First-principles data

bare aluminum (111) substrate, band of the antisymmetric C-H stretch of CH3 bonded to Al (2 modes per cell) at the reacting site after the step SiMe3* → SiMe2* + Me* (earlier: SiMe3(NMe2) dissociates at its bond to NMe2), lateral cell size 1.1 nm² / DFT-PBEsol (remark: the product may have lower forms) / mean bond distance of the stretching bonds: 1.105 Å
amorphous Ga-Zn oxide (Ga:Zn = 1:2), O atom (bonded to 1 Ga and 3 Zn; 3.03 Å from the defect) at interstitial H (charge +1; as a hydroxyl; nearest metals Ga at 2.4 Å, Zn at 2.4 Å, Zn at 2.5 Å, Zn at 2.9 Å and Zn at 3.0 Å) / LAK on r²SCAN geometries (remark: such values missed their lab check; a learned potential made the glass; includes a lasting rearrangement of the glass; the sign means little, as η is near 1) / oxygen-17 quadrupolar coupling C_Q: -2.37 MHz